Calculated properties

ordered Mg₀.₅Cd₀.₅Pd₂Ga (P4/mmm) by vdW-DF2 -> calculated E_g 0.00 eV